DFT results

r2SCAN predicts that an O atom (bonded to 2 In and 1 Ga; 3.83 Å from the defect) at interstitial H (charge +1; as a hydroxyl; nearest metals Ga at 2.4 Å, Zn at 2.6 Å, Ga at 3.2 Å, In at 3.2 Å and Ga at 3.4 Å) in a-InGaZnO4 (low density, 4.75 g/cc) (remark: not checked against measurements; a learned potential made the glass; includes a lasting rearrangement of the glass; without the cell's charged background, about 0.2 eV higher per unit of positive charge; with the core hole its sign may differ) has an initial-state O 1s core-level binding energy shift relative to the O average in the defect-free film of -0.17 eV and an initial-state chemical shift of the O 1s XPS binding energy from the same atom's defect-free value of 0.16 eV.